DFT results

Crystal	System	Theory	Remark	Energy along the normal that the reflected F lacks to escape [eV]	Lateral kinetic energy of the reflected F (as it skims along the surface) [eV]
clean Cu(111) surface	one impact of a neutral 5 eV F atom, at normal incidence, aiming point 0.1 Å from the highest Cu atom, line of incidence 0.10 Å from surface Cu and 1.36 Å from Cu at a depth of 2.1 Å, substrate at 0 K	r²SCAN molecular dynamics	not checked against measurements; the total energy wasn't well conserved; one trajectory, not a mean	0.05	0.23